Computed values

With PBEsol, we obtain for scandium indium gallium nitride (Sc3In3Ga2N8) [P2/m, #10] (remark: doubtful) a hole effective mass mh* harmonically averaged over directions of 0.472 m_e.
Calculations on HfPtS3Se [Cm, #8] with rVV10 (remark: doubtful: the gap is so narrow that the bands may be inverted) yield a hole effective mass mh* harmonically averaged over directions of 0.504 m_e.
With LDA, we obtain for BaSbO3 [R-3, #148] (remark: doubtful) a hole effective mass mh* harmonically averaged over directions of 0.628 m_e.
Calculations on B2NP [P-4m2, #115] with r2SCAN yield a hole effective mass mh* harmonically averaged over directions of 0.276 m_e.
Calculations on tin platinum sulfide (SnPtS4) [P3m1, #156] (1/1 superlattice) with MS-PBEl yield a hole effective mass mh* harmonically averaged over directions of 1.139 m_e.
With PBEsol, we obtain for sodium lithium potassium iodide (NaLi2KI4) [I-42m, #121] (remark: doubtful) a hole effective mass mh* harmonically averaged over directions of 1.699 m_e.
With PBEsol, we obtain for Ba3SiSe5 [I4/mcm] a hole effective mass mh* harmonically averaged over directions of 0.500 m_e, a shear modulus (VRH average) of 22.14 GPa, a Hill-averaged Young's modulus of 55.68 GPa, a C11 of 56.06 GPa and a C12 of 22.68 GPa.
With MS-B86bl, we obtain for cesium rubidium gold bromide (CsRb2Au3Br6) [C2/m, #12] (remark: doubtful) a hole effective mass mh* harmonically averaged over directions of 1.979 m_e.
Calculations on cadmium silver zirconium sulfide (CdAg2ZrS4) [I-4, #82] with WC yield a hole effective mass mh* harmonically averaged over directions of 1.038 m_e.
With PBEsol, we obtain for CaCu2Se2 [P-3m1] a hole effective mass mh* harmonically averaged over directions of 0.228 m_e, a C11 of 125.2 GPa, a C12 of 51.83 GPa, a C13 of 45.31 GPa and a C33 of 123.5 GPa.
With r2SCAN+D3(BJ), we obtain for VSbO5 [P4/nmm, #129] a hole effective mass mh* harmonically averaged over directions of 1.693 m_e.
Calculations on barium magnesium nitride (BaMgN12) [F222, #22] with r2SCAN+D4+SOC (remark: doubtful) yield a hole effective mass mh* harmonically averaged over directions of 1.993 m_e.
With mBEEF, we obtain for Cs3AuCl2 [I4/mmm] a hole effective mass mh* harmonically averaged over directions of 0.964 m_e.
Calculations on SrGeS2 [Pm, #6] with MS1 yield a hole effective mass mh* harmonically averaged over directions of 0.658 m_e.
Calculations on Mg2Zn3Se2Te3 [R3m, #160] with r2SCAN yield a hole effective mass mh* harmonically averaged over directions of 0.313 m_e.
Calculations on potassium calcium cadmium antimonide (K2CaCdSb2) [P-4m2, #115] with AM05 (remark: doubtful) yield a hole effective mass mh* harmonically averaged over directions of 0.328 m_e.
With rev-vdW-DF2, we obtain for lead magnesium iodide (Pb2MgI6) [P-31m, #162] a hole effective mass mh* harmonically averaged over directions of 0.659 m_e.
With PBEsol, we obtain for Ba4Hf3TiO12 [Amm2] (remark: doubtful: two programs disagree under PBEsol) a hole effective mass mh* harmonically averaged over directions of 1.401 m_e.
Calculations on Sn3Ge3S3TeSe2 [Cm] with r2SCAN yield a hole effective mass mh* harmonically averaged over directions of 0.323 m_e, a highest Γ-point phonon frequency of the simulation cell of 230.9 cm-1 and an energy relative to the composition-weighted average of SnGeSTe and SnGeSSe in their R3m forms of 0.836 meV atom⁻¹.
Calculations on cadmium mercury zinc selenide (CdHgZn2Se4) [Cm, #8] with TASK yield a hole effective mass mh* harmonically averaged over directions of 0.364 m_e.
Calculations on Fr2Ga2P2O [C2/m, #12] with r2SCAN yield a hole effective mass mh* harmonically averaged over directions of 1.847 m_e.
With mBEEF, we obtain for Sr2SbBr [R-3m, #166] a hole effective mass mh* harmonically averaged over directions of 0.659 m_e.
Calculations on barium titanium lead oxide (Ba2TiPbO6) [Fm-3m, #225] with PBEsol (remark: doubtful) yield a hole effective mass mh* harmonically averaged over directions of 1.167 m_e.
With PBEsol, we obtain for TiSi4C5 [Imm2, #44] (remark: doubtful) a hole effective mass mh* harmonically averaged over directions of 0.944 m_e.